## ScZrPd2 (Fm-3m)
r2SCAN meta-GGA results
Sc-3d N(E_F) per eV per Sc atom: 0.79
Zr-4d N(E_F) per eV per Zr atom: 1.33
Pd-4d N(E_F) per eV per Pd atom: 0.25